Computed values

bare TiN(100), tricarbonyl(trimethylenemethane)ruthenium adsorbed on a full inhibitor layer of trimethoxy(phenyl)silane (bound by SiPh(OMe)3 → SiC8H11O2* + CH3O*; 1.1 per nm²), 1.78 nm² cell / transition-state theory on optB88-vdW//r²SCAN+rVV10 (remark: not checked against measurements; the adsorbed precursor has a lower state, perhaps behind a barrier; with estimated vibrations) / k<sub>B</sub> T² d ln k<sub>des</sub>/dT for molecular desorption at 250 °C 0.95 eV / log10 of the rate coefficient for molecular desorption in s⁻¹ at 150 °C 8.3 / log10 of the rate coefficient for molecular desorption in s⁻¹ at 250 °C 10.5 / log10 of the rate coefficient for molecular desorption in s⁻¹ at 350 °C 11.9
a-SiO<sub>2</sub> (4.1 OH/nm²), (1,3-cyclohexadiene)(methylcyclopentadienyl)iridium adsorbed on a full inhibitor layer of (dimethylamino)trimethylsilane (bound by SiMe3(NMe2) + H* → SiC3H9* + C2H7N; 2.8 per nm²), less one molecule per cell,, in-plane cell area 1.45 nm² / transition-state theory on HSE06-D3(BJ)//r²SCAN+rVV10 (remark: not checked against measurements; one patch of a glass that a learned potential made; the slab has a lower form; with estimated vibrations) / k<sub>B</sub> T² d ln k<sub>des</sub>/dT for molecular desorption at 250 °C 0.68 eV / log10 of the rate coefficient for molecular desorption in s⁻¹ at 150 °C 10.2 / log10 of the rate coefficient for molecular desorption in s⁻¹ at 250 °C 11.8 / log10 of the rate coefficient for molecular desorption in s⁻¹ at 350 °C 12.8
amorphous HfO2 with 6.7 OH per nm², HfCl4 adsorbed on a full inhibitor layer of methanethiol (bound by MeSH + OH* → CH3S* + H2O; 3.3 per nm²), 1.19 nm² cell / transition-state theory on HSE06-D3(BJ)//r²SCAN+rVV10 (remark: not checked against measurements; one patch of a glass that a learned potential made; with estimated vibrations) / k<sub>B</sub> T² d ln k<sub>des</sub>/dT for molecular desorption at 250 °C 1.71 eV / log10 of the rate coefficient for molecular desorption in s⁻¹ at 150 °C -2.7 / log10 of the rate coefficient for molecular desorption in s⁻¹ at 250 °C 1.2 / log10 of the rate coefficient for molecular desorption in s⁻¹ at 350 °C 3.8
OH-terminated a-MoO<sub>3</sub> (4.1 OH/nm²) as a model for molybdenum native oxide, bis(ethylbenzene)molybdenum adsorbed, in-plane cell area 1.46 nm² / transition-state theory on HSE06-D3(BJ)//r²SCAN+rVV10 (remark: not checked against measurements; one patch of a glass that a learned potential made) / k<sub>B</sub> T² d ln k<sub>des</sub>/dT for molecular desorption at 250 °C 2.32 eV / log10 of the rate coefficient for molecular desorption in s⁻¹ at 150 °C -8.8 / log10 of the rate coefficient for molecular desorption in s⁻¹ at 250 °C -3.5 / log10 of the rate coefficient for molecular desorption in s⁻¹ at 350 °C 0.1 / log10 of the rate coefficient for molecular desorption in s⁻¹ at 450 °C 2.6
clean Mo(110), bis(acetylacetonato)dicarbonylruthenium adsorbed, in-plane cell area 1.54 nm² / transition-state theory on r²SCAN+rVV10 (remark: the adsorbed molecule has a nearly broken bond) / k<sub>B</sub> T² d ln k<sub>des</sub>/dT for molecular desorption at 250 °C 5.69 eV / log10 of the desorption prefactor of the molecularly adsorbed species in s⁻¹ at 250 °C 21.5 / log10 of the rate coefficient for molecular desorption in s⁻¹ at 150 °C -46.3 / log10 of the rate coefficient for molecular desorption in s⁻¹ at 250 °C -33.3 / log10 of the rate coefficient for molecular desorption in s⁻¹ at 350 °C -24.5 / log10 of the rate coefficient for molecular desorption in s⁻¹ at 450 °C -18.2
bare a-Al<sub>2</sub>O<sub>3</sub>, HfCl4 adsorbed on a full inhibitor layer of aniline (bound by aniline → C6H6N* + H*; 2.7 per nm²), in-plane cell area 1.11 nm² / transition-state theory on HSE06-D3(BJ)//r²SCAN+rVV10 (remark: not checked against measurements; one patch of a glass that a learned potential made; with estimated vibrations) / k<sub>B</sub> T² d ln k<sub>des</sub>/dT for molecular desorption at 250 °C 1.42 eV / log10 of the rate coefficient for molecular desorption in s⁻¹ at 150 °C 1.8 / log10 of the rate coefficient for molecular desorption in s⁻¹ at 250 °C 5.0 / log10 of the rate coefficient for molecular desorption in s⁻¹ at 350 °C 7.2
clean Ru(0001), bis(cyclopentadienyl)cobalt adsorbed on a full inhibitor layer of butanethiol (bound by BuSH → C4H9S* + ½ H2; 5.7 per nm²), in-plane cell area 1.57 nm² / transition-state theory on optB88-vdW//r²SCAN+rVV10 (remark: not checked against measurements; with estimated vibrations) / k<sub>B</sub> T² d ln k<sub>des</sub>/dT for molecular desorption at 250 °C 0.64 eV / log10 of the rate coefficient for molecular desorption in s⁻¹ at 150 °C 8.8 / log10 of the rate coefficient for molecular desorption in s⁻¹ at 250 °C 10.3 / log10 of the rate coefficient for molecular desorption in s⁻¹ at 350 °C 11.3
bare Cu(111), TiBr4 adsorbed on a full inhibitor layer of butanethiol (bound by BuSH → C4H9S* + ½ H2; 6.1 per nm²), less one molecule per cell,, 1.48 nm² cell / transition-state theory on optB88-vdW//r²SCAN+rVV10 (remark: not checked against measurements; with estimated vibrations) / k<sub>B</sub> T² d ln k<sub>des</sub>/dT for molecular desorption at 400 °C 0.82 eV / log10 of the rate coefficient for molecular desorption in s⁻¹ at 250 °C 8.8 / log10 of the rate coefficient for molecular desorption in s⁻¹ at 400 °C 10.6 / log10 of the rate coefficient for molecular desorption in s⁻¹ at 550 °C 11.7
clean W(110), MoCl5 adsorbed on a full inhibitor layer of aniline (bound by aniline → C6H6N* + ½ H2; 2.7 per nm²), in-plane cell area 1.48 nm² / transition-state theory on optB88-vdW//r²SCAN+rVV10 (remark: not checked against measurements; the inhibitors move aside, over an unknown barrier; with estimated vibrations) / k<sub>B</sub> T² d ln k<sub>des</sub>/dT for molecular desorption at 400 °C 3.78 eV / log10 of the rate coefficient for molecular desorption in s⁻¹ at 250 °C -17.7 / log10 of the rate coefficient for molecular desorption in s⁻¹ at 400 °C -9.6 / log10 of the rate coefficient for molecular desorption in s⁻¹ at 550 °C -4.5
NiSi(010) without adsorbates, in the Pnma convention that takes b as the shortest axis, MoCl5 adsorbed on a full inhibitor layer of (dimethylamino)trimethylsilane (bound by SiMe3(NMe2) → SiC5H14N* + ½ H2; 0.9 per nm²), in-plane cell area 1.13 nm² / transition-state theory on optB88-vdW//r²SCAN+rVV10 (remark: not checked against measurements; the slab has a lower form; with estimated vibrations) / k<sub>B</sub> T² d ln k<sub>des</sub>/dT for molecular desorption at 400 °C 3.35 eV / log10 of the rate coefficient for molecular desorption in s⁻¹ at 250 °C -14.7 / log10 of the rate coefficient for molecular desorption in s⁻¹ at 400 °C -7.5 / log10 of the rate coefficient for molecular desorption in s⁻¹ at 550 °C -3.0
amorphous Si<sub>3</sub>N<sub>4</sub> with 4.3×10¹⁴ cm⁻² NH<sub>2</sub> and 4.3×10¹⁴ cm⁻² NH, bis(ethylcyclopentadienyl)ruthenium adsorbed on a full inhibitor layer of 1,2-ethanedithiol (bound by ethanedithiol + NH2* → C2H5S2* + NH3; 3.4 per nm²), in-plane cell area 1.16 nm² / transition-state theory on HSE06-D3(BJ)//r²SCAN+rVV10 (remark: not checked against measurements; crowded by its periodic images; one patch of a glass that a learned potential made; the reference layer relaxed to a lower form; the slab has a lower form; with estimated vibrations) / k<sub>B</sub> T² d ln k<sub>des</sub>/dT for molecular desorption at 250 °C 0.70 eV / log10 of the rate coefficient for molecular desorption in s⁻¹ at 150 °C 9.9 / log10 of the rate coefficient for molecular desorption in s⁻¹ at 250 °C 11.5 / log10 of the rate coefficient for molecular desorption in s⁻¹ at 350 °C 12.6
hydroxylated wz-ZnO(0001) slab with a bridging OH surface density of 5.6 nm⁻², tetrakis(ethylmethylamido)hafnium adsorbed, in-plane cell area 1.08 nm² / transition-state theory on r²SCAN+rVV10 (remark: not checked against measurements; includes a rearrangement of the surface; the polar slab has an unscreened field) / k<sub>B</sub> T² d ln k<sub>des</sub>/dT for molecular desorption at 250 °C 3.22 eV / log10 of the desorption prefactor of the molecularly adsorbed species in s⁻¹ at 250 °C 24.9 / log10 of the rate coefficient for molecular desorption in s⁻¹ at 150 °C -13.5 / log10 of the rate coefficient for molecular desorption in s⁻¹ at 250 °C -6.2 / log10 of the rate coefficient for molecular desorption in s⁻¹ at 350 °C -1.2 / log10 of the rate coefficient for molecular desorption in s⁻¹ at 450 °C 2.4
disordered RuO2 layer on Ru(0001), with 3.8 OH per nm² (a model of ruthenium's native oxide), bis(ethylcyclopentadienyl)ruthenium adsorbed on a full inhibitor layer of butanethiol (bound by BuSH + OH* → C4H9S* + H2O; 3.8 per nm²), less one molecule per cell,, 1.57 nm² cell / transition-state theory on r²SCAN+rVV10 (remark: not checked against measurements; its electronic state is in doubt; one patch of a glass that a learned potential made; the reference layer relaxed to a lower form; with estimated vibrations) / k<sub>B</sub> T² d ln k<sub>des</sub>/dT for molecular desorption at 250 °C 0.80 eV / log10 of the desorption prefactor of the molecularly adsorbed species in s⁻¹ at 250 °C 18.2 / log10 of the rate coefficient for molecular desorption in s⁻¹ at 150 °C 8.7 / log10 of the rate coefficient for molecular desorption in s⁻¹ at 250 °C 10.5 / log10 of the rate coefficient for molecular desorption in s⁻¹ at 350 °C 11.8
clean Rh(111), HfCl4 adsorbed on a full inhibitor layer of aniline (bound by aniline → C6H6N* + ½ H2; 3.0 per nm²), less one molecule per cell,, in-plane cell area 0.99 nm² / transition-state theory on r²SCAN+rVV10 (remark: not checked against measurements; r2SCAN+rVV10's magnetism here may be an artefact; the inhibitors move aside, over an unknown barrier; with estimated vibrations) / k<sub>B</sub> T² d ln k<sub>des</sub>/dT for molecular desorption at 250 °C 1.89 eV / log10 of the desorption prefactor of the molecularly adsorbed species in s⁻¹ at 250 °C 17.5 / log10 of the rate coefficient for molecular desorption in s⁻¹ at 150 °C -5.1 / log10 of the rate coefficient for molecular desorption in s⁻¹ at 250 °C -0.8 / log10 of the rate coefficient for molecular desorption in s⁻¹ at 350 °C 2.2
amorphous Si<sub>2</sub>N<sub>2</sub>O (1.7 NH<sub>2</sub>/nm², 3.4 OH/nm², 3.4 NH/nm²), tetrakis(dimethylamido)hafnium adsorbed on a full inhibitor layer of (dimethylamino)trimethylsilane (bound by SiMe3(NMe2) + H* → SiC3H9* + C2H7N; 2.5 per nm²), less one molecule per cell,, in-plane cell area 1.18 nm² / transition-state theory on optB88-vdW//r²SCAN+rVV10 (remark: not checked against measurements; one patch of a glass that a learned potential made; the slab has a lower form; with estimated vibrations) / k<sub>B</sub> T² d ln k<sub>des</sub>/dT for molecular desorption at 250 °C 1.02 eV / log10 of the rate coefficient for molecular desorption in s⁻¹ at 150 °C 6.9 / log10 of the rate coefficient for molecular desorption in s⁻¹ at 250 °C 9.3 / log10 of the rate coefficient for molecular desorption in s⁻¹ at 350 °C 10.8
CoSi<sub>2</sub>(111) (bare, Si-Co-Si termination), MoCl5 adsorbed, in-plane cell area 1.10 nm² / transition-state theory on r²SCAN+rVV10 (remark: not checked against measurements; a lower, reacted state exists) / k<sub>B</sub> T² d ln k<sub>des</sub>/dT for molecular desorption at 250 °C 3.26 eV / log10 of the desorption prefactor of the molecularly adsorbed species in s⁻¹ at 250 °C 18.4 / log10 of the rate coefficient for molecular desorption in s⁻¹ at 150 °C -20.5 / log10 of the rate coefficient for molecular desorption in s⁻¹ at 250 °C -13.0 / log10 of the rate coefficient for molecular desorption in s⁻¹ at 350 °C -8.0 / log10 of the rate coefficient for molecular desorption in s⁻¹ at 450 °C -4.4